TiW3S7Se [P3m1] by GFN1-xTB (tight binding) (remark: doubtful: it relaxed to a cell whose proportions differ from the given one's by over 8%) => V/N 17.0 Å^3/atom
In3GaAl2As6 [Cm, No. 8], -1.2% equibiaxial strain in (001) by PBEsol => V/N 25.0 Å^3/atom
Ce2O2Cl5 [Cmmm], -2.25% biaxial strain in the (010) plane by r2SCAN => V/N 26.2 Å^3/atom
CaLa2Ag6 [P6/mmm], -2.4% uniaxial strain along [11-20] by PBEsol => V/N 23.1 Å^3/atom
CsSnPBr6 [P312] by vdW-DF-cx => V/N 39.4 Å^3/atom
Hf5RhNi4 [P4/mmm, No. 123] by MACE-MPA-0 (machine-learned potential) => V/N 16.5 Å^3/atom
In4SiO8 [C2/m, No. 12] by PET-OMAD-S (machine-learned potential) => V/N 13.0 Å^3/atom
CsCN [Pmmn, No. 59] by HSE06 => V/N 31.9 Å^3/atom